{"formula": "Ta2Si3C5", "sg": "R3m", "xc": "PET-OMAD-S (machine-learned potential)", "elastic constant C44 [GPa]": 58.33, "Voigt-Reuss-Hill Poisson ratio ν_VRH": 0.300}
{"formula": "ScAl2InO6", "sg": "R3", "xc": "DFT-PBEsol", "elastic constant C44 [GPa]": 97.69, "largest normal-mode wavenumber at the simulation cell's Brillouin-zone center [cm⁻¹]": 686.2, "ΔE_mix vs. R3 ScIn3O6 and R3 ScAl3O6 [meV per atom]": 8.640, "Voigt-Reuss-Hill Poisson ratio ν_VRH": 0.269, "polycrystalline longitudinal sound velocity [km/s]": 7.896, "transverse elastic wave velocity in the polycrystal [km/s]": 4.441}
{"formula": "HfNbN2", "sg": "P-3m1", "xc": "PET-OMat-S (machine-learned potential)", "elastic constant C44 [GPa]": 131.1, "Voigt-Reuss-Hill Poisson ratio ν_VRH": 0.275, "polycrystalline longitudinal sound velocity [km/s]": 6.669, "transverse elastic wave velocity in the polycrystal [km/s]": 3.718, "Θ_D (elastic) [K]": 549.6}
{"formula": "FePdPb4", "sg": "I422", "xc": "EAM (force field)", "remark": "doubtful: it relaxed to a cell whose proportions differ from the given one's by over 8%", "elastic constant C44 [GPa]": 18.52}
{"formula": "CsK2ScV2O8", "sg": "P-3m1", "xc": "CHGNet 0.3.0 (machine-learned potential)", "elastic constant C44 [GPa]": 20.28, "largest normal-mode wavenumber at the simulation cell's Brillouin-zone center [cm⁻¹]": 930.9, "ΔE_mix vs. P-3m1 Cs3ScV2O8 and P-3m1 K3ScV2O8 [meV per atom]": -16.90, "Voigt-Reuss-Hill Poisson ratio ν_VRH": 0.280, "polycrystalline longitudinal sound velocity [km/s]": 4.687, "transverse elastic wave velocity in the polycrystal [km/s]": 2.589}
{"formula": "zinc metasilicate", "sg": "R32", "xc": "MACE-MPA-0 (machine-learned potential)", "elastic constant C44 [GPa]": 78.84}
{"formula": "Ga4AlSb5", "sg": "R3m", "xc": "PET-OMat-S+D3(BJ) (machine-learned potential)", "elastic constant C44 [GPa]": 26.30, "Voigt-Reuss-Hill Poisson ratio ν_VRH": 0.250, "empirically estimated Vickers hardness [GPa]": 4.478, "polycrystalline longitudinal sound velocity [km/s]": 4.110, "transverse elastic wave velocity in the polycrystal [km/s]": 2.374, "Θ_D (elastic) [K]": 255.8}
{"formula": "ScZnAlO4", "sg": "R3m", "xc": "rigid-ion Morse (force field)", "elastic constant C44 [GPa]": 78.01}